formula & symmetry & system & theory & remark & result \\
\hline
rhombohedral Mg$_{2}$Sc$_{2}$Pt$_{3}$ & No. 166 & ε$_{biax}$ = +3% in the (0001) plane, all other strains zero & PBEsol & - & density of states within about 0.2 eV of the Fermi level 0.572 states/eV per atom; energy relative to the unstrained cell 25.58 meV/atom; mean in-plane stress, positive in tension 6.990 GPa \\
Sr3Fe2O4I2 & I4/mmm & - & r²SCAN & - & elastic constant C13 8.90 GPa; elastic constant C33 20.97 GPa; elastic constant C44 9.12 GPa; largest spin moment on one atom 3.518 μB; Poisson's ratio (Hill average) 0.235; longitudinal speed of sound in a polycrystal 3.469 km/s \\
tetragonal Ru$_{2}$RhAl$_{3}$ & No. 123 & - & BEEF-vdW & - & volume 13.6 Å³ per atom \\
Sr2AgTl & P21/m & - & WC & doubtful: it relaxed to a cell whose proportions differ from the given one's by over 8% & volume 32.2 Å³ per atom \\
orthorhombic Sn$_{4}$CSi$_{3}$ & No. 38 & (001) plane strained biaxially by -0.5% & r²SCAN & - & longest distance from C to its first shell of neighbours 2.378 Å; strain normal to the (001) plane 0.449 % \\
tetragonal Li$_{10}$Zn$_{4}$O$_{9}$ & No. 137 & (001) plane strained biaxially by +0.5% & HSE06 & - & computed smallest direct gap 4.117 eV; hole mass (harmonic mean over directions) 1.951 m_e; energy relative to the unstrained cell 0.291 meV/atom; mean in-plane stress, positive in tension 0.985 GPa \\
KRb3Li4Te4 & P-1 & - & PBEsol+D4 & - & bulk modulus 21 GPa \\
tetragonal PbHgSTe & No. 119 & - & SevenNet-l3i5 (machine-learned potential) & - & lowest optical phonon at the zone centre (negative if imaginary) -102.1 cm⁻¹ \\
monoclinic MgZnSiO$_{4}$ & No. 8 & - & r²SCAN & - & onset of strong absorption (10 per μm) 4.997 eV; reflectance at 589 nm 8.415 %; refractive index at 589 nm 1.817; extinction coefficient at 589 nm 0.000; refractive index at 193 nm 1.973; extinction coefficient at 193 nm 0.314 \\
orthorhombic CdZn$_{4}$S$_{2}$Se$_{3}$ & No. 44 & ε$_{biax}$ = -3% in the (100) plane, all other strains zero & HSE06 & - & computed band gap 2.49 eV \\
rhombohedral TiMoCN & No. 160 & at p = 9 GPa & r²SCAN & - & lattice constant a 3.007 Å; lattice constant c 14.96 Å; density 7.223 g/cm³; mean distance to the nearest neighbour 2.105 Å; shortest distance from C to its first shell of neighbours 2.089 Å; longest distance from C to its first shell of neighbours 2.111 Å \\
rhombohedral Sc$_{4}$Ag$_{2}$LiAl & No. 166 & - & PBEsol & - & density of states within about 0.2 eV of the Fermi level 1.080 states/eV per atom; shear modulus (Hill average) 32.31 GPa; Young's modulus (Hill average) 84.53 GPa; elastic constant C11 131.7 GPa; elastic constant C12 52.57 GPa; elastic constant C13 38.42 GPa \\
monoclinic Si$_{3}$Se$_{4}$ & No. 12 & - & HSE06 & doubtful: it includes the strain energy of another functional's geometry & formation energy -0.03 eV per atom \\
monoclinic Ga$_{2}$AlPSe$_{3}$ & No. 8 & same cell size and shape as Ga$_{2}$AlAsSe$_{3}$ & SCAN+rVV10 & - & hole mass (harmonic mean over directions) 0.888 m_e \\
tetragonal Ba$_{2}$WCuO$_{6}$ & No. 139 & - & PBEsol & - & formation energy -2.35 eV per atom \\
tetragonal BaYPdNiO$_{5}$ & No. 99 & at p = 5 GPa & MACE-MPA-0 (machine-learned potential) & - & volume 13.1 Å³ per atom \\